Computed values

Formula	Case	Theory	Remark	Result
low-density a-InGaZnO<sub>4</sub> (ρ = 5.53 g/cm³)	O atom (bonded to 2 In and 2 Zn; 3.74 Å from the defect) at an O vacancy holding two H (charge +2; as one H on metal and a hydroxyl; the missing O was bonded to 4 In; nearest metals In at 2.3 Å, In at 2.3 Å, In at 2.3 Å, In at 2.6 Å and Ga at 3.6 Å)	r²SCAN	such values missed their lab check; a learned potential made the glass	¹⁷O quadrupolar coupling constant C_Q 1.08 MHz; asymmetry parameter η of the electric field gradient tensor 0.31
non-crystalline In–Ga–Zn oxide with [In]:[Ga]:[Zn] = 2:1:1	O atom (bonded to 2 In and 2 Zn; 3.17 Å from the defect) at an O vacancy holding one H (charge +1; as H on metal; the missing O was bonded to 2 In and 2 Zn; nearest metals Zn at 2.0 Å, In at 2.2 Å, In at 2.2 Å, Zn at 2.5 Å and Zn at 3.5 Å)	LAK on r2SCAN geometries	such values missed their lab check; a learned potential made the glass	¹⁷O quadrupolar coupling constant C_Q 1.12 MHz
non-crystalline In–Ga–Zn oxide with [In]:[Ga]:[Zn] = 10:1:1	O atom (bonded to 4 In at 2.11 to 2.24 Å), undefected host, quenched structure no. 2	HSE06 on r2SCAN geometries	such values missed their lab check; a learned potential made the glass	¹⁷O quadrupolar coupling constant C_Q 1.63 MHz
non-crystalline In–Ga–Zn oxide with [In]:[Ga]:[Zn] = 2:3:1	O atom (bonded to 2 Ga and 1 Zn at 1.81 to 1.95 Å), undefected host, quenched structure no. 2	r²SCAN	such values missed their lab check; a learned potential made the glass	¹⁷O quadrupolar coupling constant C_Q 4.20 MHz; asymmetry parameter η of the electric field gradient tensor 0.45
non-crystalline In–Ga–Zn oxide with [In]:[Ga]:[Zn] = 5:1:6	O atom (bonded to 2 In and 1 Zn; 2.03 Å from the defect) at interstitial H (charge -1; as a hydroxyl; nearest metals Zn at 2.4 Å, Ga at 2.5 Å, Zn at 2.6 Å, In at 2.8 Å and In at 3.0 Å)	LAK on r2SCAN geometries	such values missed their lab check; a learned potential made the glass; it may ionize in a larger cell; metals trap two of the electrons, and in HSE06 such forms are almost never as stable as charge +1	¹⁷O quadrupolar coupling constant C_Q 3.75 MHz
non-crystalline In–Ga–Zn oxide with [In]:[Ga]:[Zn] = 3:1:1	O atom (bonded to 1 In and 3 Zn; 2.67 Å from the defect) at an O vacancy holding two H (charge 0; as two H on metals; the missing O was bonded to 1 In and 3 Zn; nearest metals Zn at 1.9 Å, Zn at 2.1 Å, In at 2.1 Å, Zn at 2.8 Å and Zn at 3.3 Å)	r²SCAN	such values missed their lab check; a learned potential made the glass	¹⁷O quadrupolar coupling constant C_Q 1.96 MHz; asymmetry parameter η of the electric field gradient tensor 0.28
amorphous In-Ga-Zn oxide (In:Ga:Zn = 2:1:2)	O atom (bonded to 1 In, 1 Ga and 2 Zn at 1.95 to 2.16 Å), defect-free, quenched sample 4	r2SCAN with semicore states	such values missed their lab check; a learned potential made the glass; the sign means little, as η is near 1	¹⁷O quadrupolar coupling constant C_Q 1.66 MHz
amorphous GaZnO_x (Ga/Zn = 1/2)	O atom (bonded to 4 Zn at 1.94 to 2.19 Å), undefected host, quenched structure no. 2	HSE06 on r2SCAN geometries	such values missed their lab check; a learned potential made the glass; the sign means little, as η is near 1	¹⁷O quadrupolar coupling constant C_Q 3.02 MHz
amorphous InGaO_x (In/Ga = 3/1)	O atom (bonded to 2 In and 1 Ga; 2.92 Å from the defect) at an O vacancy holding one H (charge +1; as H on metal; the missing O was bonded to 2 In and 2 Ga; nearest metals Ga at 2.0 Å, In at 2.1 Å, Ga at 2.3 Å, In at 2.7 Å and Ga at 3.3 Å)	HSE06 on r2SCAN geometries	such values missed their lab check; a learned potential made the glass	¹⁷O quadrupolar coupling constant C_Q 6.17 MHz
amorphous InGaO_x (In/Ga = 2/1)	O atom (bonded to 2 In and 1 Ga at 1.83 to 2.18 Å), undefected host, quenched structure no. 1	r2SCAN with semicore states	such values missed their lab check; a learned potential made the glass	¹⁷O quadrupolar coupling constant C_Q 5.80 MHz
non-crystalline In–Ga–Zn oxide with [In]:[Ga]:[Zn] = 4:2:3	O atom (bonded to 3 In and 1 Ga; 3.25 Å from the defect) at interstitial H (charge -1; as a hydroxyl; nearest metals Ga at 2.4 Å, Zn at 2.5 Å, Ga at 2.8 Å, Ga at 2.9 Å and In at 3.0 Å)	HSE06 on r2SCAN geometries	such values missed their lab check; a learned potential made the glass; it may ionize in a larger cell; metals trap two of the electrons, and in HSE06 such forms are almost never as stable as charge +1; includes a lasting rearrangement of the glass	¹⁷O quadrupolar coupling constant C_Q -2.69 MHz
amorphous InGaO_x (In/Ga = 1/1)	O atom (bonded to 1 In and 2 Ga at 1.81 to 2.30 Å), undefected host, quenched structure no. 2	r2SCAN with semicore states	such values missed their lab check; a learned potential made the glass	¹⁷O quadrupolar coupling constant C_Q 6.24 MHz